DFT results

Formula; Space group; Method; Result
Ba impurity in a 10 nm Ga19In17N36 layer; -; HSE06 with charge correction, with the valence edge from PBE+U shifted to HSE06; level above the valence edge 1.075 eV
Ni3Nb4Si4; #6; DFT-r2SCAN; formation energy -0.65 eV/atom